cubic barium titanate (space group Pm-3m), +3% (001) biaxial strain, out-of-plane dimension fixed / DFT (PBEsol) / calculated band gap: 1.50 eV [observed: unstrained BaTiO3 (Pm-3m): band gap 3.41 eV (thermal gap from high-temperature equilibrium conductivity (above 600 C), conductivity minimum vs PO2)]
Ga (space group Cmce) / DFT (PBE) / density of states within about 0.4 eV of the Fermi energy: 0.226 states/eV per atom